Simulation summary

## clean germanium (001) 2×1 surface under an equibiaxial in-plane strain of −3.0%, neutral Se atom on Ge's site, 1.20 nm² surface cell
rev-vdW-DF2//r²SCAN+rVV10 results
remark: r2SCAN+rVV10 missed its lab check; includes a rearrangement of the surface; may include the trapping of the dopant's carrier
E(layer 4, under a dimer row) − E(layer 9): -0.91 eV

## adsorbate-free Si(001)-(2×1), neutral S atom on Si's site, 2.36 nm² surface cell
rev-vdW-DF2//r²SCAN+rVV10 results
remark: r2SCAN+rVV10 missed its lab check; includes a rearrangement of the surface; the reference's carrier lies at the surface, so it depends on that one's depth
E(layer 4, under a dimer row) − E(layer 9): -1.46 eV